Calculated properties

r²SCAN predicts that 1/3[-12-10](10-10) slip in zinc(II) oxide in P63mc (cut between planes with d = 1.87 Å, electron carrier density 10×10²⁰ cm⁻³) (remark: not checked against measurements) has an unstable SFE with out-of-plane relaxation only of 1120 mJ/m², a u_max/u_slip on the γ-line, with relaxation only perpendicular to the slip plane of 0.5 and a theoretical shear strength from the maximum slope of the γ-surface slip path, with relaxation only perpendicular to the slip plane of 11.71 GPa. HSE06 gives the vacancy–O complex (Vac_N–O_N) in aluminium nitride (spin-1/2 center with charge +1, near-Cs symmetry) a summed spin population Σρ(Al) of 0.70 electrons, a summed spin population Σρ(N) of 0.22 electrons and a summed spin population Σρ(O) of 0.07 electrons.